DFT results

- hydroxylated (-111) surface of monoclinic HfO2 with 2.3 terminal and 2.3 bridging OH groups per nm², Hf atom (in C6H17HfN3; bonded to 3 N and C, and to 2 O of the surface) of the adsorbed product of the step O-Hf(NMe2)3* + O → O-Hf(NMe2)2(NMeCH2)* + OH (earlier: Hf(NMe2)4 binds at O-H and loses NMe2 as HNMe2), adsorbate coverage of 0.76 per nm²: r2SCAN+rVV10 (remark: the product may have lower forms) smallest bonded Hf–N distance 2.06 Å, maximum Hf–N bond length 2.25 Å, Hf–C bond length 2.50 Å, minimum Hf–O bond distance to the substrate 1.93 Å, distance from Hf to the farthest surface O atom bonded to it 2.20 Å, height above the topmost non-hydrogen atom of the adsorbate-free surface 0.9 Å
- W(110)-(2×1)-O (θ = 1/2, 3-fold hollow sites), Hf atom (in C6H18HfN3; bonded to 3 N, and to 2 O of the surface) of the adsorbed product of the step Hf(NMe2)4 → Hf(NMe2)3* + NMe2*, adsorbate coverage of 0.88 per nm²: r2SCAN+rVV10 (remark: the product may have lower forms) smallest bonded Hf–N distance 2.04 Å, maximum Hf–N bond length 2.17 Å, minimum Hf–O bond distance to the substrate 2.07 Å, distance from Hf to the farthest surface O atom bonded to it 2.22 Å, height above the topmost non-hydrogen atom of the adsorbate-free surface 1.7 Å
- β-Si3N4(0001) slab terminated by 6.0 NH2 and 6.0 NH per square nanometer of surface, Hf atom (in a molecule with no bond to the surface; bonded to 4 N) of intact adsorbed Hf(NEt2)4, adsorbate coverage of 0.67 per nm²: r2SCAN+rVV10 smallest bonded Hf–N distance 2.04 Å, maximum Hf–N bond length 2.06 Å, height above the topmost non-hydrogen atom of the adsorbate-free surface 3.8 Å
- hydroxylated (001) face of monoclinic-phase ZrO2 bearing 7.5 bridging OH groups per square nanometer, Hf atom (in C6H18HfN3; bonded to 3 N, and to 3 O of the surface) of the adsorbed product of the step O-H* + Hf(NMe2)4 → O-Hf(NMe2)3* + HNMe2, adsorbate coverage of 0.93 per nm²: r2SCAN+rVV10 (remark: the product may have lower forms) smallest bonded Hf–N distance 2.06 Å, maximum Hf–N bond length 2.18 Å, minimum Hf–O bond distance to the substrate 2.14 Å, distance from Hf to the farthest surface O atom bonded to it 2.24 Å, height above the topmost non-hydrogen atom of the adsorbate-free surface 1.1 Å